Computed values

Q: What does rev-vdW-DF2 give for Pb₃P₂As₄Cl₄ [P3m1, no. 156] (pressurized to 2 GPa) (remark: doubtful)?
A: The density of states N(E) averaged over approximately E_F ± 0.4 eV is 0.182 states/eV per atom.

Task: estimate the DFT (PBE) result for Ba₂TmCoTe₅ [Cmc2₁, no. 36].
Answer: heat of formation -1.36 eV/atom